1. Ni(Me-amd) adsorbed on Al/Ni-terminated NiAl(110) precovered with 4.3 CN per nm², 0.94 nm² cell, Me-amd: N,N'-dimethylacetamidinate: rev-vdW-DF2 (remark: the surface itself rearranges; the search may have missed a lower arrangement of the layer) shortest bond from adsorbate Ni to surface Al 2.36 Å, shortest bond from adsorbate Ni to surface Ni 2.42 Å, shortest bond from adsorbate N to surface Al 1.97 Å, Ni-N bond length within the adsorbate 1.86 Å, longest C-N bond length within the adsorbate 1.47 Å, C-C bond length within the adsorbate 1.50 Å